PtS2 [P-3m1], sheet, 4 layers by PBE+D3(BJ) -> mean distance to the nearest neighbour 2.394 Å, height between the outermost atoms 16.61 Å, mean spacing of the layers 4.719 Å
(0 0 1)-oriented tetragonal calcium tungstate surface, d_slab = 5.8 Å by PBE -> mean distance to the nearest neighbour 1.892 Å, distance between the film's outermost nuclei 4.732 Å, shortest distance between two atoms 1.779 Å
cesium lithium chloride Cs₂LiCl₃ [Cmcm], (1 1 0)-oriented surface, d_slab = 4.2 Å by PBE -> mean distance to the nearest neighbour 2.615 Å, distance between the film's outermost nuclei 2.951 Å, shortest distance between two atoms 2.244 Å
(112̄0)-oriented Li1 Sb1 Te2 surface [P3̄m1], d_slab = 6.4 Å by PBEsol -> mean distance to the nearest neighbour 2.879 Å, distance between the film's outermost nuclei 4.088 Å, shortest distance between two atoms 2.799 Å
(0001)-oriented alpha-quartz silica surface, d_slab = 7.3 Å by PBEsol -> mean distance to the nearest neighbour 1.589 Å, distance between the film's outermost nuclei 6.441 Å, shortest distance between two atoms 1.524 Å
CdSb (cadmium antimonide) [Pbca], (0 1 0)-oriented surface, d_slab = 4.1 Å by r2SCAN -> mean distance to the nearest neighbour 2.782 Å, distance between the film's outermost nuclei 2.230 Å, shortest distance between two atoms 2.782 Å
(112̄0)-oriented C1 Mo1 N1 Ta1 surface [P6̄m2], d_slab = 7.3 Å by r2SCAN -> mean distance to the nearest neighbour 2.061 Å, distance between the film's outermost nuclei 5.907 Å, shortest distance between two atoms 1.995 Å
tantalum niobium phosphide TaNbP₂ [Imm2], (0 1 0)-oriented surface, d_slab = 10.0 Å by PBE -> mean distance to the nearest neighbour 2.481 Å, distance between the film's outermost nuclei 8.504 Å, shortest distance between two atoms 2.392 Å
(1 0 0)-oriented Ag2 Al1 As2 Ga1 I2 surface [C2], d_slab = 12.3 Å by PBEsol -> mean distance to the nearest neighbour 2.500 Å, distance between the film's outermost nuclei 11.39 Å, shortest distance between two atoms 2.376 Å
(101̄0)-oriented δ′-niobium nitride surface [P6₃/mmc], d_slab = 7.7 Å by PBEsol -> mean distance to the nearest neighbour 2.134 Å, distance between the film's outermost nuclei 6.402 Å, shortest distance between two atoms 2.107 Å
iron cobalt boride FeCoB₂ [Amm2], (0 1 0)-oriented surface, d_slab = 5.7 Å by PBE -> mean distance to the nearest neighbour 1.923 Å, distance between the film's outermost nuclei 4.263 Å, shortest distance between two atoms 1.769 Å
(0 1 0)-oriented Mg1 Se1 Te2 Zn2 surface [Imm2], d_slab = 8.6 Å by PBEsol -> mean distance to the nearest neighbour 2.541 Å, distance between the film's outermost nuclei 7.104 Å, shortest distance between two atoms 2.440 Å